Simulation summary

Compound  Space group  System  Method  Result
NbTaW4  Cmmm  -  DFT-LDA  density of electronic states g(E) within roughly 0.2 eV on either side of the Fermi level 0.395 states/eV per atom
Hf4CN  Cmmm  -  GGA-PBEsol  theoretical band-gap energy 0.00 eV
FrBiN2  Fd-3m  on the lattice of FrNbN2  LDA+SOC  lowest optical phonon frequency at Γ (imaginary shown as negative) -340.5 cm^-1
LiHfPdAl  F-43m  -  MS2  atomic volume 15.5 Å3/atom
ReNi2  Cmcm  -  GGA-PBEsol  density of electronic states g(E) within roughly 0.2 eV on either side of the Fermi level 0.745 states/eV per atom; arithmetic mean of the Voigt and Reuss shear moduli 117.8 GPa; VRH Young's modulus 312.4 GPa; polycrystalline Poisson's ratio ν (Hill average) 0.326; longitudinal wave velocity of the polycrystalline aggregate 5.627 km/s; polycrystalline transverse sound velocity 2.860 km/s
CdMg2Se3  Immm  -  r²SCAN  ΔH_f -1.18 eV per atom
LaSc2NSe2  P-3m1  -  GGA-PBEsol  K_0 106 GPa
Ca2BiIO6  R3  -  GAM  atomic volume 16.7 Å3/atom